- glassy InGaZnO$_{4}$, O atom (bonded to 3 In; 2.90 Å from the defect) at an O vacancy holding one H (charge -1; as H on metal; the missing O was bonded to 3 In and 1 Zn; nearest metals In at 1.7 Å, Zn at 1.7 Å, In at 2.1 Å, In at 2.5 Å and Ga at 3.6 Å): HSE06 on r2SCAN geometries (remark: such values missed their lab check; a learned potential made the glass; it may ionize in a larger cell; metals trap two of the electrons, and in HSE06 such forms are almost never as stable as charge +1) C_Q (e²qQ/h) of ¹⁷O 5.12 MHz
- a-Ga-Zn-O (cation ratio Ga:Zn = 2:1), O atom (bonded to 1 Ga and 2 Zn; 2.10 Å from the defect) at interstitial H (charge -1; as a hydroxyl; nearest metals Zn at 2.3 Å, Ga at 2.5 Å, Ga at 3.1 Å, Zn at 3.4 Å and Ga at 3.4 Å): LAK on r2SCAN geometries (remark: such values missed their lab check; a learned potential made the glass; metals trap two of the electrons; the sign means little, as η is near 1) C_Q (e²qQ/h) of ¹⁷O 3.71 MHz
- amorphous Ga-Zn oxide (Ga:Zn = 5:1), O atom (bonded to 2 Ga and 1 Zn; 3.21 Å from the defect) (the lower in coupling of 2 such) at an O vacancy holding one H (charge -1; as H on metal; the missing O was bonded to 3 Ga; nearest metals Ga at 1.6 Å, Ga at 1.7 Å, Ga at 2.1 Å, Ga at 3.2 Å and Ga at 3.6 Å): LAK on r2SCAN geometries (remark: such values missed their lab check; a learned potential made the glass; metals trap two of the electrons) C_Q (e²qQ/h) of ¹⁷O 4.88 MHz
- a-In-Ga-O (cation ratio In:Ga = 1:5), O atom (bonded to 1 In and 2 Ga; to 1 In and 1 Ga without the defect; 2.79 Å from the defect) at an O vacancy (charge +2; the missing O was bonded to 4 Ga; nearest metals Ga at 2.2 Å, Ga at 2.3 Å, Ga at 3.1 Å, Ga at 3.1 Å and Ga at 3.1 Å): r²SCAN (remark: such values missed their lab check; a learned potential made the glass; includes a lasting rearrangement of the glass) C_Q (e²qQ/h) of ¹⁷O 6.63 MHz, η$_{Q}$ 0.29
- amorphous Ga2O3, O atom (bonded to 3 Ga; 3.92 Å from the defect) at an O vacancy holding one H (charge +1; as H on metal; the missing O was bonded to 3 Ga; nearest metals Ga at 1.8 Å, Ga at 2.2 Å, Ga at 2.3 Å, Ga at 3.1 Å and Ga at 3.6 Å): r²SCAN (remark: such values missed their lab check; a learned potential made the glass) C_Q (e²qQ/h) of ¹⁷O 5.49 MHz, η$_{Q}$ 0.67
- a-In-Zn-O (cation ratio In:Zn = 2:1), O atom (bonded to 4 Zn; 2.41 Å from the defect) at interstitial H (charge -1; as a hydroxyl; nearest metals Zn at 2.5 Å, In at 2.5 Å, Zn at 2.5 Å, In at 2.9 Å and Zn at 3.1 Å): HSE06 on r2SCAN geometries (remark: such values missed their lab check; a learned potential made the glass; it may ionize in a larger cell; metals trap two of the electrons, and in HSE06 such forms are almost never as stable as charge +1) C_Q (e²qQ/h) of ¹⁷O 2.54 MHz
- non-crystalline In–Ga–Zn oxide with [In]:[Ga]:[Zn] = 1:2:1, O atom (bonded to 1 In and 2 Ga; to 2 In and 2 Ga without the defect; 3.38 Å from the defect) at an O vacancy holding one H (charge +1; as H on metal; the missing O was bonded to 1 In and 2 Ga; nearest metals Ga at 1.8 Å, Ga at 2.2 Å, In at 3.3 Å, In at 3.4 Å and Ga at 3.5 Å): r²SCAN (remark: such values missed their lab check; a learned potential made the glass) C_Q (e²qQ/h) of ¹⁷O 4.76 MHz, η$_{Q}$ 0.87
- a-In-Ga-O (cation ratio In:Ga = 2:1), O atom (bonded to 2 In and 2 Ga; 2.58 Å from the defect) at an O vacancy (charge +2; the missing O was bonded to 2 In and 1 Ga; nearest metals Ga at 2.6 Å, In at 2.6 Å, In at 2.8 Å, In at 3.2 Å and In at 3.4 Å): HSE06 on r2SCAN geometries (remark: such values missed their lab check; a learned potential made the glass; includes a lasting rearrangement of the glass; the sign means little, as η is near 1) C_Q (e²qQ/h) of ¹⁷O -2.06 MHz
- a-In-Ga-O (cation ratio In:Ga = 1:2), O atom (bonded to 3 Ga; 3.51 Å from the defect) at an O vacancy holding one H (charge +1; as H on metal; the missing O was bonded to 1 In and 2 Ga; nearest metals Ga at 1.7 Å, In at 2.2 Å, Ga at 2.4 Å, In at 3.2 Å and Ga at 3.6 Å): r²SCAN (remark: such values missed their lab check; a learned potential made the glass) C_Q (e²qQ/h) of ¹⁷O 5.70 MHz, η$_{Q}$ 0.20
- a-In-Zn-O (cation ratio In:Zn = 1:3), O atom (bonded to 1 In and 3 Zn; 2.96 Å from the defect) at an O vacancy holding one H (charge +1; as H on metal; the missing O was bonded to 4 Zn; nearest metals Zn at 1.9 Å, Zn at 2.0 Å, Zn at 2.1 Å, Zn at 2.7 Å and Zn at 3.4 Å): HSE06 on r2SCAN geometries (remark: such values missed their lab check; a learned potential made the glass) C_Q (e²qQ/h) of ¹⁷O -1.94 MHz
- non-crystalline In–Ga–Zn oxide with [In]:[Ga]:[Zn] = 1:1:4, O atom (bonded to 1 In, 1 Ga and 1 Zn at 1.84 to 2.20 Å), defect-free, quenched sample 6: r2SCAN with semicore states (remark: such values missed their lab check; a learned potential made the glass) C_Q (e²qQ/h) of ¹⁷O 3.76 MHz
- a-Ga-Zn-O (cation ratio Ga:Zn = 1:1), O atom (bonded to 1 Ga and 3 Zn at 1.89 to 2.02 Å), defect-free, quenched sample 8: r2SCAN with semicore states (remark: such values missed their lab check; a learned potential made the glass) C_Q (e²qQ/h) of ¹⁷O -2.63 MHz
- a-In-Zn-O (cation ratio In:Zn = 1:5), O atom (bonded to 1 In and 3 Zn at 1.96 to 2.16 Å), defect-free, quenched sample 5: LAK on r2SCAN geometries (remark: such values missed their lab check; a learned potential made the glass) C_Q (e²qQ/h) of ¹⁷O 2.07 MHz
- non-crystalline In–Ga–Zn oxide with [In]:[Ga]:[Zn] = 2:3:1, O atom (bonded to 1 In and 2 Ga; 2.37 Å from the defect) at interstitial H (charge -1; as H on metal; nearest metals Ga at 1.5 Å, Ga at 2.5 Å, Ga at 2.7 Å, In at 2.9 Å and In at 3.2 Å): r²SCAN (remark: such values missed their lab check; a learned potential made the glass; usually not the lowest form at this charge) C_Q (e²qQ/h) of ¹⁷O 4.52 MHz, η$_{Q}$ 0.62
- non-crystalline In–Ga–Zn oxide with [In]:[Ga]:[Zn] = 3:1:1, O atom (bonded to 3 In and 1 Zn; 3.71 Å from the defect) at an O vacancy holding two H (charge 0; as two H on metals; the missing O was bonded to 3 In and 1 Zn; nearest metals In at 2.1 Å, In at 2.1 Å, Zn at 2.3 Å, In at 2.5 Å and Zn at 2.9 Å): r²SCAN (remark: such values missed their lab check; a learned potential made the glass) C_Q (e²qQ/h) of ¹⁷O -2.77 MHz, η$_{Q}$ 0.34
- non-crystalline In–Ga–Zn oxide with [In]:[Ga]:[Zn] = 2:1:2, O atom (bonded to 3 In and 1 Zn; 3.71 Å from the defect) at an O vacancy holding two H (charge 0; as two H on metals; the missing O was bonded to 3 In and 1 Zn; nearest metals In at 2.0 Å, Zn at 2.1 Å, In at 2.2 Å, In at 2.3 Å and Zn at 3.6 Å): r²SCAN (remark: such values missed their lab check; a learned potential made the glass) C_Q (e²qQ/h) of ¹⁷O 2.15 MHz, η$_{Q}$ 0.23
- amorphous In-Ga-Zn oxide (In:Ga:Zn = 10:1:1), O atom (bonded to 3 In and 1 Zn; 3.51 Å from the defect) at interstitial H (charge +1; as a hydroxyl; nearest metals Zn at 2.5 Å, In at 2.8 Å, In at 2.9 Å, In at 3.0 Å and In at 3.0 Å): LAK on r2SCAN geometries (remark: such values missed their lab check; a learned potential made the glass; the structure isn't a minimum in HSE06; includes a lasting rearrangement of the glass) C_Q (e²qQ/h) of ¹⁷O 3.26 MHz
- non-crystalline In–Ga–Zn oxide with [In]:[Ga]:[Zn] = 3:2:1, O atom (bonded to 3 In and 1 Zn; to 3 In and 2 Zn without the defect; 2.19 Å from the defect) at an O vacancy holding one H (charge +1; as H on metal; the missing O was bonded to 2 In, 1 Ga and 1 Zn; nearest metals Ga at 1.8 Å, Zn at 2.1 Å, In at 2.2 Å, In at 2.5 Å and In at 3.4 Å): r²SCAN (remark: such values missed their lab check; a learned potential made the glass) C_Q (e²qQ/h) of ¹⁷O -3.39 MHz, η$_{Q}$ 0.50
- non-crystalline In–Ga–Zn oxide with [In]:[Ga]:[Zn] = 4:2:3, O atom (bonded to 2 In, 1 Ga and 1 Zn; 3.54 Å from the defect) at interstitial H (charge +1; as a hydroxyl; nearest metals In at 2.6 Å, In at 2.7 Å, In at 2.8 Å, In at 2.9 Å and Ga at 3.1 Å): HSE06 on r2SCAN geometries (remark: such values missed their lab check; a learned potential made the glass) C_Q (e²qQ/h) of ¹⁷O -3.37 MHz
- amorphous In-Ga-Zn oxide (In:Ga:Zn = 1:1:2), O atom (bonded to 4 Zn; 3.94 Å from the defect) at interstitial H (charge +1; as a hydroxyl; nearest metals Zn at 2.4 Å, In at 2.6 Å, In at 2.7 Å, Zn at 2.9 Å and Zn at 3.0 Å): LAK on r2SCAN geometries (remark: such values missed their lab check; a learned potential made the glass) C_Q (e²qQ/h) of ¹⁷O 3.24 MHz
- amorphous Ga-Zn oxide (Ga:Zn = 1:5), O atom (neighbours Ga at 1.80 Å (which has 4 O), Ga at 1.83 Å (4 O), Zn at 2.14 Å (3 O); 3.13 Å from the defect) at interstitial H (charge -1; as H on metal; nearest metals Zn at 1.6 Å, Zn at 1.8 Å, Zn at 3.1 Å, Zn at 3.2 Å and Ga at 3.3 Å): r²SCAN (remark: such values missed their lab check; a learned potential made the glass; usually not the lowest form at this charge) C_Q (e²qQ/h) of ¹⁷O -4.63 MHz, η$_{Q}$ 0.68
- a-In-Ga-O (cation ratio In:Ga = 3:1), O atom (bonded to 2 In and 1 Ga; 3.36 Å from the defect) at interstitial H (charge -1; as a hydroxyl; nearest metals Ga at 2.4 Å, In at 2.4 Å, In at 2.5 Å, In at 2.7 Å and In at 3.5 Å): r²SCAN (remark: such values missed their lab check; a learned potential made the glass; metals trap two of the electrons, and in HSE06 such forms are almost never as stable as charge +1; includes a lasting rearrangement of the glass) C_Q (e²qQ/h) of ¹⁷O 4.38 MHz, η$_{Q}$ 0.41
- a-In-Zn-O (cation ratio In:Zn = 1:1), O atom (bonded to 3 In and 1 Zn; 2.14 Å from the defect) at an O vacancy (charge +2; the missing O was bonded to 3 In and 1 Zn; nearest metals In at 2.0 Å, Zn at 2.2 Å, In at 2.4 Å, In at 2.5 Å and In at 3.5 Å): LAK on r2SCAN geometries (remark: such values missed their lab check; a learned potential made the glass) C_Q (e²qQ/h) of ¹⁷O -3.06 MHz
- non-crystalline In–Ga–Zn oxide with [In]:[Ga]:[Zn] = 1:4:1, O atom (bonded to 1 In and 3 Ga; 3.20 Å from the defect) at interstitial H (charge -1; as a hydroxyl; nearest metals Ga at 2.4 Å, Ga at 2.7 Å, In at 2.8 Å, In at 3.0 Å and Ga at 3.1 Å): r²SCAN (remark: such values missed their lab check; a learned potential made the glass; metals trap two of the electrons, and in HSE06 such forms are almost never as stable as charge +1) C_Q (e²qQ/h) of ¹⁷O 2.65 MHz, η$_{Q}$ 0.48
- non-crystalline In–Ga–Zn oxide with [In]:[Ga]:[Zn] = 1:3:2, O atom (bonded to 1 Ga and 2 Zn; to 1 In, 1 Ga and 2 Zn without the defect; 2.88 Å from the defect) at an O vacancy (charge 0; the missing O was bonded to 1 In, 1 Ga and 2 Zn; nearest metals In at 1.5 Å, Zn at 1.8 Å, Ga at 2.0 Å, Zn at 2.5 Å and Ga at 3.6 Å): LAK on r2SCAN geometries (remark: such values missed their lab check; a learned potential made the glass; the sign means little, as η is near 1) C_Q (e²qQ/h) of ¹⁷O 2.69 MHz
- a-Ga-Zn-O (cation ratio Ga:Zn = 1:2), O atom (bonded to 1 Ga and 2 Zn; 3.72 Å from the defect) at interstitial H (charge -1; as H on metal; nearest metals Ga at 1.6 Å, Zn at 2.9 Å, Zn at 3.1 Å, Ga at 3.2 Å and Zn at 3.4 Å): r²SCAN (remark: such values missed their lab check; a learned potential made the glass; usually not the lowest form at this charge; the sign means little, as η is near 1) C_Q (e²qQ/h) of ¹⁷O 5.09 MHz, η$_{Q}$ 0.92
- non-crystalline In–Ga–Zn oxide with [In]:[Ga]:[Zn] = 5:1:6, O atom (bonded to 1 In, 1 Ga and 1 Zn; 3.06 Å from the defect) at interstitial H (charge -1; as a hydroxyl; nearest metals Zn at 2.6 Å, In at 2.7 Å, Ga at 2.8 Å, Zn at 2.8 Å and In at 2.8 Å): LAK on r2SCAN geometries (remark: such values missed their lab check; a learned potential made the glass; it may ionize in a larger cell; metals trap two of the electrons, and in HSE06 such forms are almost never as stable as charge +1) C_Q (e²qQ/h) of ¹⁷O 3.87 MHz
- amorphous In-Zn oxide (In:Zn = 5:1), O atom (bonded to 3 In and 1 Zn; 2.74 Å from the defect) at an O vacancy holding one H (charge +1; as H on metal; the missing O was bonded to 3 In; nearest metals In at 1.9 Å, In at 2.0 Å, In at 2.1 Å, In at 3.6 Å and In at 3.7 Å): LAK on r2SCAN geometries (remark: such values missed their lab check; a learned potential made the glass; the sign means little, as η is near 1) C_Q (e²qQ/h) of ¹⁷O 2.80 MHz